Formula; System; Functional; Remark; Principal ¹⁹F hyperfine value (smallest in size) [MHz]; Principal ¹⁹F hyperfine value (middle in size) [MHz]; Principal ¹⁹F hyperfine value (largest in size) [MHz]; Core-polarization part of the isotropic ¹⁹F hyperfine coupling [MHz]
monoclinic ZrO2; Cl_O-F_O pair, charge -1, spin 1/2, on the O site with 3 Zr at a mean 2.09 Å and the O site with 3 Zr at a mean 2.09 Å, about C1 symmetry, nucleus: F with 3 Zr at 2.16 to 2.35 Å, part of the defect, 4.63 Å from the atom with the most spin; HSE06 hybrid DFT; "this charge is never the stable one; in a test radical the isotropic part was over 25% off the all-electron value"; 2.08; 2.24; 6.56; -0.69